First-principles data

V2Sn (space group I4/mmm, No. 139) (-2% biaxial strain in the (100) plane) was studied in PET-OMat-S (machine-learned potential), where its lowest optical phonon at the zone centre (negative if imaginary) equals 183.9 cm⁻¹. Within r²SCAN, Be3HgS3Se (space group P3m1, No. 156) is found to have a calculated band gap of 1.50 eV. Ge5Si (space group I-4m2) (-0.8% biaxial strain in the (001) plane) was studied in r²SCAN, where its volume equals 22.0 Å³/atom. Within optB88-vdW, YZrSn (space group P4/nmm) (on the lattice of YZrBi) is found to have a calculated band gap of 0.00 eV. Pb3HgSn2S6 (space group C2/m, No. 12) was studied in PBEsol, where its elastic Debye temperature equals 203.2 K. Within DSH, Sr4OSe3 (space group P4/mmm, No. 123) is found to have a calculated smallest direct gap of 3.464 eV. Within PET-OMAD-S (machine-learned potential), V2CuC (space group R3m) (remark: without LO-TO splitting) is found to have a top optical phonon of 755 cm-1. InGaCdO4 (space group Imma, No. 74) was studied in LDA, where its volume equals 12.4 Å³/atom.